Computed values

Crystal; Space group; Method; Plasma energy [eV]; rms electron group velocity at EF [×10⁵ m/s]; Product of resistivity and mean free path [×10⁻¹⁶ Ω m²]; Lowest Drude plasma frequency [eV]; Maximum Drude plasma frequency [eV]; Electrical resistivity times electron mean free path (ρ·λ) for transport along the best axis [×10⁻¹⁶ Ω m²]
Zr3Mn7Fe2; R-3m; r2SCAN; 2.42; 2.06; 19.5; 2.23; 2.51; 18.5
Sc4Se3Zn; Cmmm, no. 65; r2SCAN; 2.78; 4.34; 28.8; 2.46; 2.96; 26.5
La2Ru2Y3; C2/m, no. 12; r2SCAN; 2.33; 2.82; 27.5; 1.79; 2.69; 21.4
CoCu2Sc5; Pbam, no. 55; r2SCAN; 2.45; 2.32; 20.2; 1.73; 3.10; 13.9